Hf2InN (space group R-3m); vdW-DF2; density of states within about 0.4 eV of the Fermi level: 0.370 states/eV per atom
LaCoInGaBi (space group Pmm2), 2 + 2 superlattice; HSE06 hybrid DFT; density of states within about 0.4 eV of the Fermi level: 0.454 states/eV per atom